DFT results

crystal & system & theory & remark & result \\
\hline
bare Si(100) p(2×2) surface with tilted dimers & C atom (bonded to H and 2 C, and to Si of the surface) of intact adsorbed RuCp2, surface coverage 0.85 nm⁻² & HSE06 ΔSCF on r2SCAN+rVV10 geometries & not checked against measurements; partly dissociated, with a bond stretched by over 18% & core-level C 1s binding-energy shift (relative to C bonded to H, 2 C and Ru in gaseous RuCp2) -0.93 eV \\
dried amorphous SiO2, with strained, exposed Si and 1.4 free OH per nm² & C atom (in C2H4; bonded to 2 H and C, and to Si of the surface) of reacted C2H4 (inserted into a surface Si-O bond), coverage 0.69 per nm² & r2SCAN ΔSCF on r2SCAN+rVV10 geometries & not checked against measurements; one small patch, and a learned potential made the glass; the surface is metastable, as it has a lower form; other products may be lower & C 1s binding energy shift relative to C bonded to 2 H and C in gas-phase C2H4 -0.44 eV; C 1s BE shift due to initial-state effects (ref. C bound to 2 H and C in C2H4 vapour) 0.60 eV; C 1s BE shift due to final-state effects (ref. C bound to 2 H and C in C2H4 vapour) -1.04 eV \\
pristine monoclinic HfO2(-111) & C atom (bonded to 3 H and Si; one of 2 alike) of intact adsorbed SiMe2(NMe2)2, surface coverage 0.76 nm⁻² & r2SCAN ΔSCF on r2SCAN+rVV10 geometries & not checked against measurements; at best metastable, as a reacted form is lower & C 1s CLS (ref.: C bonded to 3 H and 1 Si in BDMADMS gas) -0.01 eV; initial-state contribution to ΔEB(C 1s), referenced to the C site with one Si and 3 H neighbors in Si(CH3)2[N(CH3)2]2(g) 1.03 eV; core-hole screening component of the C 1s XPS chemical shift (relative to C with 3 H and one Si as bonded neighbors in SiMe2(NMe2)2 vapor) -1.04 eV \\
clean (0001) surface of ruthenium & C atom (in C6H7; bonded to 3 C, and to Ru of the surface) of reacted Pt(MeCp)Me3 (split into C2H6Pt (on Ru), C6H7 (on Ru) and CH3 (on Ru)), surface coverage 0.99 nm⁻² & r2SCAN ΔSCF on r2SCAN+rVV10 geometries & not checked against measurements; other products may be lower & core-level C 1s binding-energy shift (relative to C bonded to 3 C and Pt in gaseous Pt(MeCp)Me3, after adding the adsorbate-free surface's work function) -1.30 eV; initial-state part of the C 1s shift (relative to C bonded to 3 C and Pt in gaseous Pt(MeCp)Me3, after adding the adsorbate-free surface's work function) 1.04 eV; final-state (screening) part of the C 1s shift (relative to C bonded to 3 C and Pt in gaseous Pt(MeCp)Me3, after adding the adsorbate-free surface's work function) -2.34 eV \\
clean (0001) face of Al2O3 in the alpha phase & C atom (in CH3; bonded to 3 H, and to Al of the surface) of reacted SiMe3F (split into C2H6FSi (on Al and O) and CH3 (on Al)), surface coverage 0.73 nm⁻² & r2SCAN ΔSCF on r2SCAN+rVV10 geometries & not checked against measurements; other products may be lower & core-level C 1s binding-energy shift (relative to C bonded to 3 H and Si in gaseous SiMe3F) -1.91 eV; initial-state part of the C 1s shift (relative to C bonded to 3 H and Si in gaseous SiMe3F) -0.78 eV; final-state (screening) part of the C 1s shift (relative to C bonded to 3 H and Si in gaseous SiMe3F) -1.13 eV \\
bare Mo(110) & C atom (in C6H5S; bonded to H and 2 C, and to 2 Mo of the surface) of reacted PhSH (split into C6H5S (on Mo) and H (on Mo)), coverage 0.89 per nm² & PBEsol ΔSCF on r2SCAN+rVV10 geometries & not checked against measurements; other products may be lower & core-level C 1s binding-energy shift (relative to C bonded to H and 2 C in gaseous PhSH, 1.39 and 1.39 Å from its heavy neighbours, after adding the adsorbate-free surface's work function) -0.77 eV \\